Within PBE+D3(BJ), the neutral point defect V$_{S}$ in ordered GaSe$_{0.75}$S$_{0.25}$ (P3m1, no. 156) (supercell size: 32 atoms) is found to have a mean outward shift of the defect site's first shell of neighbours of -0.161 Å and a largest shift of a host atom of 0.161 Å.

Within r²SCAN, aluminium nitride (110) (F$\bar{4}$3m, no. 216) (15.5 Å slab) is found to have an ionization potential of 5.8 eV. In the lab, AlN (P63mc) shows an ionisation energy of 9.5 eV (air-exposed epitaxial film, unchanged after sputter and anneal, synchrotron ARUPS).

Within GGA-PBE, the point defect Sb$_{Mo}$ (site 2 of 2) in delta-molybdenum mononitride (P6$_3$mc, no. 186) (1/16 substitution) is found to have a substitution energy of 5.4 eV.

Within r²SCAN, B1 vanadium(IV) carbide is found to have a density of states within about 0.4 eV of the Fermi level of 0.536 states/eV per atom.

A free-standing 2D crystal of diantimony trisulfide (Pnma, no. 62) (2-layer slab) was studied in HSE06@PBE, where its electron affinity equals 3.9 eV.

Within optB88-vdW, a neutral Ta vacancy (site 1 of 2) in Ta3Ti2C5 (C2/m) (30-atom cell) is found to have a density of states within about 0.4 eV of the Fermi level of 0.250 states/eV per atom.

Within rigid-ion Morse (force field), SnGeSi2O8 (P1) is found to have a transverse speed of sound in a polycrystal of 2.737 km/s and an elastic Debye temperature of 348.0 K.

Within HSE06@PBE, ordered In$_{0.5}$Al$_{0.5}$Sb (11$\bar{2}$0) (R3m, no. 160) (9.1 Å slab) is found to have an electron affinity of 3.7 eV.

Within PBE0, the point defect Vac_I⁰ (site 1 of 4) in trigonal CdPbI4 (P3m1, #156) (24-site supercell) is found to have a calculated widest gap near the Fermi level of 1.671 eV, a calculated gap between filled and empty levels of 1.351 eV, a net spin moment of the cell of 1 μB and a largest spin moment on one atom of 0.105 μB.

Co4HfZrSi4 (C2/m) was studied in r2SCAN+rVV10, where its density of states within about 0.2 eV of the Fermi level equals 0.434 states/eV per atom.

Within GGA-PBE, LaIrNiAs$_2$ (100) (P4/nmm, no. 129) (6.5 Å slab) is found to have a surface energy of 1.0 J/m2.

A free-standing 2D crystal of Sn$_3$ZnO$_4$ (Amm2, no. 38) (1-layer slab) was studied in PBE+D3(BJ), where its calculated band gap equals 2.5 eV.